At the r2SCAN meta-GGA level, an isolated sheet of Cr3CoS4Br4 (remark: doubtful: it includes the strain energy of another functional's geometry) shows an E_mix (reference: CrSBr and CoSBr sheets of the same type) of 23.96 meV per atom.

At the r2SCAN meta-GGA level, an isolated sheet of CrCo3S4Br4 (remark: doubtful: it includes the strain energy of another functional's geometry) shows an E_mix (reference: CrSBr and CoSBr sheets of the same type) of 25.50 meV per atom.

At the r2SCAN meta-GGA level, an isolated sheet of CrCoS2Br2 (remark: doubtful: it includes the strain energy of another functional's geometry) shows an E_mix (reference: CrSBr and CoSBr sheets of the same type) of 30.44 meV per atom.